First-principles data

formula & case & functional & remark & result \\
\hline
clean (0001) surface of Ru & reaction Ru(dmbd)(CO)3 → C9H9O3Ru* + H* (dissociative adsorption; dmbd = 2,3-dimethylbutadiene), 1.01 nm² cell & r2SCAN+rVV10 & - & zero-point energy correction to the activation energy from the adsorbed state -0.20 eV; zero-point energy correction to the transition-state energy relative to the separated reactants -0.19 eV; zero-point energy correction to the adsorption energy before reaction 0.00 eV \\
TaN(10$\bar{1}$1) surface reaction TaF$_{5}$* → TaF$_{4}$* + F* (ε phase, N-terminated slab) & - & rev-vdW-DF2 & this method puts whole depositions too far uphill & reaction energy at infinite separation of the adsorbed species -1.03 eV \\